Computed values

When YAl2N3 (No. 36) is calculated with PET-OMAD-S (machine-learned potential), the directionally averaged lattice thermal conductivity κL at 300 K is 14.77 W m-1 K-1 and the mean κ_lat of the monoisotopic crystal at T = 300 K is 14.78 W m-1 K-1. When HfPtSe3Te (No. 156) ((0001) biaxial strain, ε = +0.75%) is calculated with r2SCAN+D3(BJ), the V/N is 25.2 Å³/atom. We ran r2SCAN meta-GGA on L12 AuAg3 (Pm-3m) and found that its lowest optical phonon frequency at Γ (imaginary shown as negative) is 95.97 cm^-1. We ran optB88-vdW on HgMg3S2Te2 (No. 160) (remark: doubtful: the gap is so narrow that the bands may be inverted) and found that its conduction-band effective mass is 0.08 mₑ. When Ti6Zn2C (P4/mmm) is calculated with PET-MAD-S 1.6 (machine-learned potential), the c44 is 58.46 GPa, the νH is 0.304, the vL (polycrystal) is 6.087 km/s, the polycrystalline transverse sound velocity is 3.227 km/s and the elastic Debye temperature θD is 435.3 K. When half-Heusler HfRhAs is calculated with r2SCAN meta-GGA, the directionally averaged hole effective mass (harmonic mean) is 0.249 mₑ. We ran HSE06 hybrid DFT on Ta5V (No. 123) and found that its formation energy is 0.01 eV per atom. When BaScSiF (No. 129) ((100) biaxial strain, ε = +1.5%) is calculated with HISS, the V/N is 25.6 Å³/atom. We ran r2SCAN+D3(BJ) on Mg2GaPN4 (No. 31) ((001) biaxial strain, ε = -1.6%) and found that its static dielectric constant κ is 8.2. We ran MEAM (force field) on L12 CrNi3 (No. 221) (-2% uniaxial deformation along [001]) and found that its V/N is 11.1 Å³/atom. We ran DFT-LDA on Cd3SeTe2 (No. 44) and found that its calculated VBM–CBM gap is 0.25 eV. When LaNi2P2 (No. 139) (P = 6 GPa) is calculated with CHGNet 0.3.0 (machine-learned potential), the lowest optical phonon frequency at Γ (imaginary shown as negative) is 91.55 cm^-1. We ran DFT (PBEsol) on VAgGa (No. 129) and found that its formation energy is -0.14 eV per atom. In the lab, unstrained Sr3V2O8 (rhombohedral, R-3m) shows an optical gap of 3.85 eV (fundamental absorption boundary, optical absorption). When Sr3V2O8 (R-3m) (-3.6% biaxial strain in the (0001) plane) is calculated with HSE06 hybrid DFT, the calculated VBM–CBM gap is 5.31 eV. When Ca2Ga4SO7 (No. 160) is calculated with r2SCAN+D3(BJ)-ATM (remark: without LO-TO splitting), the highest-frequency Γ mode without LO–TO splitting is 698 cm^-1. When K2AcLaTe4 (No. 10) is calculated with HSE06 hybrid DFT, the calculated VBM–CBM gap is 2.38 eV. When In4NPAs2 (No. 160) (+1% uniaxial deformation along [1-100]) is calculated with HISS, the calculated VBM–CBM gap is 0.00 eV. We ran PET-MAD-S 1.6 (machine-learned potential) on Na2CaZnF6 (No. 225) and found that its formation energy is -3.11 eV per atom. We ran r2SCAN meta-GGA on KAg3SnSe4 (No. 215) and found that its calculated Eg^dir is 1.434 eV. When In3Ga2AsSb4 (R3m) is calculated with r2SCAN meta-GGA, the V/N is 31.3 Å³/atom. When Ga4PAsSb2 (No. 25) is calculated with r2SCAN meta-GGA, the crystallographic density Dx is 5.221 g cm⁻³, the average nearest-neighbour interatomic distance is 2.511 Å, the lattice parameter a is 4.139 Å, the b is 4.140 Å, the lattice constant c is 11.66 Å and the mean bond length between the Ga site and its 4 nearest neighbours is 2.534 Å. We ran DFT (PBEsol) on Ta2ZrN3 (No. 190) and found that its calculated VBM–CBM gap is 0.00 eV. When In3Ga2Al2N7 (No. 119) is calculated with PET-OMAD-S (machine-learned potential), the formation energy is -0.55 eV per atom. We ran rev-vdW-DF2 on 3R-MoSe2 (No. 160) and found that its V/N is 20.5 Å³/atom.